{"formula": "Sn6CGe5", "sg": "P1", "case": "phosphorus-for-germanium substitution (site 5 of 5), 1 in 10", "xc": "rMS-RPBEl", "remark": "doubtful: it includes the strain energy of another functional's geometry", "substitutional energy [eV]": 0.1}
{"formula": "Ru2Al3", "sg": "I4/mmm", "case": "As substituting for Al (next to 9 Al and 5 Ru), 1 in 27", "xc": "GGA-PBEsol", "substitutional energy [eV]": 0.3}
{"formula": "1T-HfTe2", "sg": "P-3m1", "case": "Zr substituting for Hf, 1 in 9", "xc": "r2SCAN+D3(BJ)", "substitutional energy [eV]": -0.2}
{"formula": "rock salt PbS", "case": "palladium-for-lead substitution, 1 in 16", "xc": "optB88-vdW", "remark": "doubtful: it includes the strain energy of another functional's geometry", "substitutional energy [eV]": 2.5}
{"formula": "Ni6Zn2C", "sg": "Fm-3m", "case": "Al substituting for Zn, 1 in 8", "xc": "SevenNet-0 (machine-learned potential)", "substitutional energy [eV]": -0.9}
{"formula": "Rb2SeCl6", "sg": "Fm-3m", "case": "sulfur-for-selenium substitution, 1 in 4", "xc": "GGA-PBEsol", "substitutional energy [eV]": 1.0}
{"formula": "GaIn4Ag3Ba2", "sg": "C222", "case": "lead-for-indium substitution (site 3 of 3), 1 in 12", "xc": "PET-OMAD-S (machine-learned potential)", "substitutional energy [eV]": 0.1}
{"formula": "WSrO4", "sg": "C2/c", "case": "nickel-for-tungsten substitution, 1 in 4", "xc": "GGA-PBEsol", "remark": "doubtful: it relaxed to a cell whose proportions differ from the given one's by over 8%", "substitutional energy [eV]": 10.8}
{"formula": "InSb-IV", "sg": "Cmcm", "case": "bismuth-for-indium substitution (site 2 of 2), 1 in 12", "xc": "PET-OMat-S (machine-learned potential)", "remark": "doubtful: this method may have relaxed the cell to another structure than the given one", "substitutional energy [eV]": 0.3}
{"formula": "AgPd4Sc3", "sg": "R-3m", "case": "cobalt-for-palladium substitution (next to 3 Ag, 6 Pd and 5 Sc), 1 in 16", "xc": "r2SCAN+rVV10", "substitutional energy [eV]": 1.8}
{"formula": "Ga3AlNP3", "sg": "Pmm2", "case": "Ge substituting for Al, 1 in 4", "xc": "GGA-PBEsol", "substitutional energy [eV]": 1.5}
{"formula": "laitakarite (Bi4Se3)", "case": "germanium-for-bismuth substitution (6-fold site), 1 in 16", "xc": "r2SCAN-L", "remark": "doubtful: it includes the strain energy of another functional's geometry", "substitutional energy [eV]": 0.5}